DFT results

PBEsol run on HfGa2-type TiAl2(001), 18.1 Å slab finished: electronic density of states at the Fermi level N(EF) = 0.377 states/eV per atom
r2SCAN+SOC run on 1T-TiSSe, freestanding sheet, 1-layer finished: electronic density of states at the Fermi level N(EF) = 0.159 states/eV per atom
LDA run on tantalum diselenide [P6_3/mmc], freestanding sheet, 5 ML finished: electronic density of states at the Fermi level N(EF) = 0.903 states/eV per atom
PBE run on ZrNb2 [Fmmm], (010) surface, 4.9 Å film (remark: doubtful) finished: electronic density of states at the Fermi level N(EF) = 1.795 states/eV per atom
PBE+D3(BJ) run on TiSnSe4 [P2/m], freestanding sheet, 4 ML finished: electronic density of states at the Fermi level N(EF) = 0.283 states/eV per atom
PBEsol run on lutetium monosulfide(10-10) [P6_3/mmc], 15.7 Å slab finished: electronic density of states at the Fermi level N(EF) = 0.709 states/eV per atom
PBEsol run on awaruite (FeNi3) finished: electronic density of states at the Fermi level N(EF) = 0.766 states/eV per atom, Fermi velocity averaged over the Fermi surface = 2.882 10⁵ m/s, spin polarization around the Fermi energy = -58.93 %, largest local magnetic moment (spin contribution) = 2.832 Bohr magnetons [observed: ordered moment = 3 μB (for Fe, ordered alloy, approximate value, neutron scattering)]
r2SCAN run on PtNiGeSi [Pmc21], (010) surface, 6.0 Å film finished: electronic density of states at the Fermi level N(EF) = 0.494 states/eV per atom
r2SCAN+SOC run on In [Im-3m] finished: electronic density of states at the Fermi level N(EF) = 0.460 states/eV per atom, Fermi velocity averaged over the Fermi surface = 15.86 10⁵ m/s
vdW-DF-cx run on AgSi4(100) [Fmmm], 9.8 Å slab (remark: doubtful) finished: electronic density of states at the Fermi level N(EF) = 0.274 states/eV per atom
PBE run on hexagonal silver oxide(10-10), 11.1 Å slab finished: electronic density of states at the Fermi level N(EF) = 0.390 states/eV per atom
PBE+D3(BJ) run on SbGaSe2Te [R3m] finished: electronic density of states at the Fermi level N(EF) = 0.145 states/eV per atom